Calculated properties

the hexagonal Ge₃C(112̄0) surface [P6₃mc] (9.1 Å slab) was studied in PBE, where its mean distance to the closest neighbouring atom equals 2.109 Å, its height difference between the highest and lowest nuclei in the film equals 8.575 Å and its shortest interatomic contact equals 1.928 Å.

Within r²SCAN+D3(BJ), a 2D sheet of monoclinic ordered Hf₀.₅Ti₀.₅SSe [P2/m] (3L) is found to have a mean distance to the closest neighbouring atom of 2.497 Å, a vertical distance between the top and bottom atoms of 15.12 Å and an average interlayer distance d of 5.997 Å.